Calculations on cubic Sc2CrH6 (Fm-3m, #225) with r²SCAN yield an energy separation between the two highest valence bands of 0.00 eV.

Calculations on tetragonal TbBi2O4Br (P4/mmm, #123) with r²SCAN yield an energy separation between the two highest valence bands of 0.68 eV.

Calculations on monoclinic SrSnS2 (Cm, #8) with r2SCAN+rVV10 yield an energy separation between the two highest valence bands of 2.49 eV.

Calculations on monoclinic C11H13Cl2N3O8 (P2_1, #4) with r2SCAN+rVV10 yield an energy separation between the two highest valence bands of 0.00 eV.

With r2SCAN+rVV10, we obtain for trigonal RbScSnI6 (P312, #149) an energy separation between the two highest valence bands of 0.66 eV.

Calculations on orthorhombic CuMgVO4 (Cmcm, #63) with r²SCAN yield an energy separation between the two highest valence bands of 0.00 eV.

With r²SCAN, we obtain for LiBe2AlS4 (I-42m) an energy separation between the two highest valence bands of 0.00 eV.

With r2SCAN+rVV10, we obtain for monoclinic C14H12BBrN2O2 (C2/m, #12) an energy separation between the two highest valence bands of 0.09 eV.

With r2SCAN+rVV10, we obtain for CsInBr3 (P-1) an energy separation between the two highest valence bands of 0.36 eV.

With r2SCAN+rVV10, we obtain for rhombohedral BiI3 (R-3) an energy separation between the two highest valence bands of 0.00 eV.

Calculations on rhombohedral CuScTe2 (R3m, #160) with r2SCAN+rVV10 yield an energy separation between the two highest valence bands of 0.00 eV.

With r2SCAN+rVV10, we obtain for triclinic NiSc6Br10 (P-1, #2) an energy separation between the two highest valence bands of 0.07 eV.

With r2SCAN+rVV10, we obtain for triclinic C10H28Cl4P4Si (P-1, #2) an energy separation between the two highest valence bands of 0.05 eV.

With r2SCAN+rVV10, we obtain for Te17Se12 (P1) an energy separation between the two highest valence bands of 0.11 eV.

With r2SCAN+rVV10, we obtain for monoclinic C14H11ClN2O4S (P2_1, #4) an energy separation between the two highest valence bands of 0.00 eV.

Calculations on orthorhombic perovskite YCoO3 with r2SCAN+U yield an energy separation between the two highest valence bands of 0.00 eV.